gaseous trisilane (Si3H8), Si atom (bonded to 2 H and 2 Si), isolated molecule; r2SCAN+rVV10; d_Si-H: 1.49 Å; silicon–silicon bond length: 2.34 Å
(2×1)-reconstructed Si$_{0.5}$Ge$_{0.5}$(100) with each dimer atom capped by a single H, surface Si atom (bonded to H, Si and Ge, and to C of the adsorbate; level with the adsorbate-free surface's top heavy atom) beside reacted AlEt3 (split into C4H10Al (on Ge) and C2H5 (on Si)), coverage 0.82 per nm²; r2SCAN+rVV10 (remark: one random arrangement of the alloy; other products may be lower); d_Si-H: 1.50 Å; silicon–silicon bond length: 2.35 Å; d_Si-Ge: 2.40 Å; bond length between surface Si and adsorbate C: 1.91 Å